According to r2SCAN+rVV10 with HSE06 band edges, a Sn-on-Mo substitution (Sn_Mo) in 3R-MoS2 (space group R3m) has a (−/2−) CTL above the VBM of 0.92 eV and a (−/2−) CTL below the CBM of 0.51 eV.
At the HISS level, an O self-interstitial (O_i) in monoclinic HfO2 (net spin 1 μB at charge +1 and 0 μB at charge 0) (remark: this method missed its lab check) shows a (+/0) CTL above the VBM of 1.34 eV and a (+/0) CTL below the CBM of 5.23 eV.
According to DD-r2SCAN, vanadium at an interstitial site in Si-I (in its lowest form at each charge) (remark: the spin is unsure) has a (+/0) CTL above the VBM of 0.84 eV, a pressure dependence of the (+1/0) level above EV, d(ET − EV)/dP of -16 meV/GPa and a ∂(E_CBM − ε(+1/0))/∂P of -1 meV/GPa.
At the dielectric-dependent range-separated hybrid r2SCAN level, an adatom of C on free-standing monolayer h-BN (remark: such values missed their lab check) shows a (+/0) CTL above the VBM of 1.92 eV, a vacuum-aligned ε(+1/0) of -5.92 eV, a (0/−) CTL above the VBM of 4.70 eV, a vacuum-aligned ε(0/-1) of -3.14 eV, a (−/2−) CTL above the VBM of 6.98 eV and a vacuum-aligned ε(-1/-2) of -0.87 eV.
According to DD-r2SCAN, the vacancy–F complex (V_Si–F_O) in alpha-quartz SiO2 (in its lowest form at each charge) (remark: not checked against measurements) has a (+/0) CTL above the VBM of 4.01 eV, a pressure dependence of the (+1/0) level above EV, d(ET − EV)/dP of 42 meV/GPa and a ∂(E_CBM − ε(+1/0))/∂P of 87 meV/GPa.
According to HSE06, substitutional Zn (Zn_C) in cubic diamond (C) (in its lowest form at each charge) (remark: the spin is unsure) has a (0/−) CTL above the VBM of 1.95 eV, a pressure dependence of the (0/-1) level above EV, d(ET − EV)/dP of 1 meV/GPa and a ∂(E_CBM − ε(0/-1))/∂P of 4 meV/GPa.
According to r2SCAN, O interstitial in amorphous In-Zn-O (In:Zn = 5:1) (at a site where it rests at charge 0 as a peroxide ion, with O bonded to Zn at 1.95 Å, In at 2.36 Å, and O bonded to Zn at 2.12 Å, In at 2.15 Å) (remark: a learned potential made the glass; not checked against measurements, and a related check on crystals missed; one site in one model) has a (0/2−) CTL above the VBM of 0.63 eV.
At the rev-vdW-DF2 level, rhodium atom replacing tungsten in a free-standing 2H-WSe2 monolayer (remark: such values missed their lab check) shows a (0/−) CTL above the VBM of 1.05 eV, a (0/−) CTL below the CBM of 0.54 eV, a vacuum-aligned ε(0/-1) of -4.26 eV, a (−/2−) CTL above the VBM of 2.12 eV, a (−/2−) CTL below the CBM of -0.52 eV and a vacuum-aligned ε(-1/-2) of -3.19 eV.
According to G₀W₀@r2SCAN + r2SCAN+rVV10 relaxation energies, C at an interstitial site (C_i) in zincblende ZnTe (remark: a lower state may be missing; spin-orbit coupling matters here, and is left out; not converged with the cell's size; not checked against measurements) has a (−/2−) CTL above the VBM of 2.15 eV.
According to HSE06, a Be-on-C substitution (Be_C) in 4H-SiC (space group P63mc) (in its lowest form at each charge) (remark: the same atoms are lower as another defect; not checked against measurements) has a (−/2−) CTL above the VBM of 2.30 eV, a pressure dependence of the (-1/-2) level above EV, d(ET − EV)/dP of 7 meV/GPa and a ∂(E_CBM − ε(-1/-2))/∂P of -4 meV/GPa. Measurements on SiC (phase not stated) find a defect level above the valence band of 0.6 eV (for Be, Hall mobility, acceptor, one of two levels of double acceptor, simplified analysis, Hall measurements).
According to HSE06 + a hydrogenic model with r2SCAN's band mass, a Nb-on-Ga substitution (Nb_Ga) in ZnInGaO4 (space group R3m) (remark: less sure for a partly filled d or f shell; the host's gap may be too narrow) has a (2+/+) CTL above the VBM of 2.93 eV, a (2+/+) CTL below the CBM of 0.11 eV, a (+/0) CTL above the VBM of 3.01 eV and a (+/0) CTL below the CBM of 0.03 eV.
At the G₀W₀@r2SCAN + r2SCAN relaxation energies level, a Pd-on-Ti substitution (Pd_Ti) in rutile TiO2 (space group P42/mnm) (remark: less sure for a partly filled d or f shell; a charge may not be stable; the host's gap is unsure; not converged with the cell's size; not checked against measurements) shows a (0/−) CTL above the VBM of 1.88 eV.
According to DD-RSH-CAM, Na on In's site in InAl7N8 (space group Cm) (an ordered alloy) has a (−/2−) CTL above the VBM of 2.59 eV and a (−/2−) CTL below the CBM of 2.64 eV.
At the r2SCAN+rVV10 level, an adatom of Au on free-standing monolayer 1T-SnSe2 (remark: such values missed their lab check) shows a (+/0) CTL above the VBM of 0.71 eV, a (+/0) CTL below the CBM of 0.39 eV and a vacuum-aligned ε(+1/0) of -5.62 eV.
According to DD-RSH-CAM, Ru at an interstitial site (Ru_i) in zincblende GaAs (remark: a lower state may be missing; spin-orbit coupling matters here, and is left out; less sure for a partly filled d or f shell; this method missed its lab check) has a (+/0) CTL above the VBM of 0.51 eV and a (+/0) CTL below the CBM of 1.06 eV.
At the r2SCAN level, N on O's site in amorphous In-Ga-Zn oxide (In:Ga:Zn = 3:1:2) (at an O site originally bonded to Zn at 1.94 Å, Ga at 1.95 Å, Zn at 2.06 Å, In at 2.24 Å) (remark: a learned potential made the glass; not checked against measurements, and a related check on crystals missed; one site in one model; may include the glass's own relaxation) shows a (+/−) CTL above the VBM of 0.41 eV.